First-principles data

r2SCAN run on orthorhombic Ti₄MnN₂ (space group Cmcm), (001) facet finished: surface energy γ = 2.09 J m⁻²
r2SCAN run on tetragonal NbCrGe (space group P4/nmm) finished: min. optical phonon freq. (Γ point) = 85 cm-1, maximum phonon frequency ω_max at the Gamma point (no NAC) = 293 cm-1
HISS run on orthorhombic Cs₂NaAlBi₂ (space group Ibam) finished: band gap calculated with HISS = 1.29 eV, offset of the lowest direct gap above the band gap calculated with HISS = 0.06 eV
r2SCAN run on hexagonal Y₇NiB₁₃ (space group P6̄) finished: formation energy = -0.55 eV/atom
r²SCAN+U run on tetragonal KBa₅Fe₇O₁₆ (space group I4̄) finished: D_calc = 4.04 g cm⁻³, energy relative to competing phases = 19 meV atom⁻¹
r²SCAN+U with spin-orbit coupling run on alpha-PbO2-type manganese(II) fluoride finished: canting angle = 0.03 deg, weak FM moment per magnetic site = 0.002 μ_B
r2SCAN run on orthorhombic silica (space group Pbca) finished: D_calc = 4.14 g cm⁻³, energy relative to competing phases = 201 meV atom⁻¹, cohesive energy Ec = 6.27 eV/atom [measured: SiO2 (low moganite, C2/c): density 2.62 g/cm³ (298 K, crystallographic); SiO2 (phase not stated): cohesive energy 6.25 eV per atom (from heats of formation and atomization)]
r2SCAN run on monoclinic BaLa₂Ga₂As₄ (space group P2₁/c) finished: calculated band gap = 0.54 eV
r²SCAN+U run on trigonal VAs₂O₆ (space group P3̄1m) finished: elastic shear modulus = 101 GPa, elastic modulus = 251 GPa
PBEsol run on monoclinic Ca₂CoPd₂Si (space group C2/m), (111̄) facet, no spin finished: vacuum work function = 3.36 eV
r2SCAN run on monoclinic Fe₄AlGeO₈ (space group P2₁), (100) facet (remark: may be polar) finished: surface energy γ = 1.03 J m⁻²
r2SCAN run on hexagonal Sc₂Fe₃Ru (space group P6₃/mmc) finished: highest magnetic moment on any atom = 2.65 μ_B, magnetization = 0.80 T, magnitude of the spin polarization at the Fermi level = 18 %, ferromagnetic stabilization energy relative to the lowest competing magnetic order = 36 meV per magnetic atom
r²SCAN+rVV10 run on chalcopyrite AuInTe₂ finished: calculated band gap = 0.00 eV
r²SCAN+rVV10 run on rhombohedral MgSn₃As₂Br₂ (space group R3̄m) finished: calculated band gap = 0.00 eV
r²SCAN+rVV10 run on tetragonal Cr₂SiBi (space group P4/nmm) finished: magnetic moment = 0.10 μB per atom
r2SCAN run on monoclinic calcium metaborate (space group P2₁) finished: elastic shear modulus = 111 GPa, elastic modulus = 274 GPa
r²SCAN+rVV10 run on monoclinic C₂SO₄F₄ (space group P2₁/c), (101) facet finished: surface energy γ = 0.12 J m⁻²
SCAN run on CaLaGaP (space group Cmcm) finished: volume per atom = 26.9 A^3/atom
r2SCAN run on rhombohedral La₂ZrO₅ (space group R3m) finished: volume per atom = 15.0 A^3/atom
r²SCAN+rVV10 run on Ba2MnAuTe2F3 (space group Cm) finished: magnetic moment = 0.00 μB per atom
r²SCAN+rVV10 run on RbCuGe2Te3 (space group P63/m) finished: calculated band gap = 0.32 eV
r²SCAN+rVV10 run on tetragonal CsNa₂SbSe₄ (space group I4̄2m) finished: magnetic moment = 0.00 μB per atom
r2SCAN run on orthorhombic Sr₂B (space group Cmcm) finished: D_calc = 2.60 g cm⁻³, cohesive energy Ec = 3.31 eV/atom, DOS at EF = 0.70 per eV per atom
r²SCAN+rVV10 run on trigonal AgSb₃Te₂ (space group P3̄m1) finished: formation energy = -0.03 eV/atom